According to LAK on r²SCAN geometries, an H atom (neighbours Zn at 1.64 Å (which has 3 O), Zn at 1.78 Å (4 O); nearest O at 2.50 and 2.72 Å) at an O vacancy holding one H (charge 0; as H on metal; the missing O was bonded to 1 Ga and 2 Zn; nearest metals Ga at 1.8 Å, Zn at 1.9 Å, Zn at 2.1 Å, Zn at 2.8 Å and Zn at 3.8 Å) in a-InGaZnO$_{4}$ (low density, 5.24 g/cc) (remark: not checked against measurements; a learned potential made the glass; it may ionize in a larger cell; this form is never the stable one in HSE06) has an isotropic ¹H hyperfine coupling of 102 MHz, a principal ¹H hyperfine value (smallest in size) of 96.0 MHz, a principal ¹H hyperfine value (middle in size) of 98.0 MHz and a principal ¹H hyperfine value (largest in size) of 113 MHz.
According to scalar-relativistic r²SCAN, an isolated Nb⁰–Xe⁰ atom pair (lowest-lying state found, central collision (b = 0), energy in the centre-of-mass frame) (remark: not checked against measurements) has a distance of closest approach (at 1 eV) of 2.389 Å, a distance of closest approach (at 3 eV) of 2.171 Å, a distance of closest approach (at 10 eV) of 1.886 Å, a distance of closest approach (at 30 eV) of 1.597 Å, a distance of closest approach (at 100 eV) of 1.271 Å and a distance of closest approach (at 300 eV) of 0.979 Å.